Task: estimate the r2SCAN result for Al3Sc in Pm-3m (L12 structure, in tension along [221], other stresses relaxed).
Answer: strain perpendicular to both the pulling direction and [1-10] at 1% axial extension -0.1 %, strain perpendicular to both the pulling direction and [1-10] at 2.5% axial extension -0.4 %, strain perpendicular to both the pulling direction and [1-10] at 5% axial extension -0.7 %, strain perpendicular to both the pulling direction and [1-10] at 7.5% axial extension -1.1 %, strain perpendicular to both the pulling direction and [1-10] at 10% axial extension -1.9 % and strain perpendicular to both the pulling direction and [1-10] at 12.5% axial extension -2.5 %